{"formula": "F solute at the Σ13 (431)/[-111] symmetrical tilt grain boundary of fcc Cu", "case": "lowest-energy interstitial site, one solute atom per 0.98 nm²", "xc": "DFT (r2SCAN)", "remark": "this method missed its lab check", "segregation energy from a substitutional site in bulk Cu (negative if bound) [eV]": -1.11}